First-principles data

HgIn2PbI3Cl (Cm)
functional: PET-OMat-S+D3(BJ) (machine-learned potential)
shear sound speed (polycrystalline): 1.097 km s⁻¹
Debye temperature (elastic): 112.0 K

CoCu5Pd3 (Imm2)
functional: MACE-MPA-0 (machine-learned potential)
shear sound speed (polycrystalline): 2.256 km s⁻¹
Debye temperature (elastic): 319.1 K

CoPd2Se4 (C2/m)
functional: r2SCAN meta-GGA
shear sound speed (polycrystalline): 2.020 km s⁻¹
Debye temperature (elastic): 257.8 K

Cs2Au4AsP (Amm2)
functional: MACE-MPA-0+D3(BJ) (machine-learned potential)
shear sound speed (polycrystalline): 1.082 km s⁻¹
Debye temperature (elastic): 113.4 K